1. Sc3BiTe2 (space group Immm): HSE (remark: doubtful: it includes the strain energy of another functional's geometry) formation energy per atom -1.12 eV per atom